First-principles data

Within DFT (r2SCAN), Fe3Pd in Pm-3n is found to have a net spin moment of 2.3 μ_B/atom.
MoTi2GeC in Cmcm was studied in DFT-PBEsol, where its net spin moment equals 0.0 μ_B/atom.
scandium sesquiselenide in Fddd was studied in DFT (r2SCAN), where its net spin moment equals 0.0 μ_B/atom.
Within DFT (r2SCAN), lithium borocarbide in P6_3/mmc is found to have a net spin moment of 0.0 μ_B/atom.
Mg2ZnN2 in P63/mmc was studied in DFT (r2SCAN), where its net spin moment equals 0.0 μ_B/atom.
WAl2CN2 in P3m1 was studied in DFT-PBEsol, where its net spin moment equals 0.0 μ_B/atom.
samarium orthovanadate in P2_1/c was studied in r2SCAN+U (remark: 4f moments left out), where its net spin moment equals 0.0 μ_B/atom.
Within r2SCAN+U, Mo2NaKO4 in P6_3/mmc is found to have a net spin moment of 0.0 μ_B/atom.
Tc2MoTa2 in Cmmm was studied in DFT (r2SCAN), where its net spin moment equals 0.0 μ_B/atom.
Within DFT (r2SCAN), AgBeAlO3 in P3m1 is found to have a net spin moment of 0.0 μ_B/atom.
Within r2SCANh, MgGaON in Pca21 is found to have a net spin moment of 0.0 μ_B/atom.
Within r2SCAN+U, ZnCrB2O6 in R-3 is found to have a net spin moment of 0.2 μ_B/atom.